Calculated properties

At the vdW-DF-cx level, tetragonal ordered Hf0.5Zr0.5O2 in P-4m2 (shear strain of +3% between the [001] and [110] directions) shows an E_strain of 1.130 meV/atom and a τ of 1.001 GPa.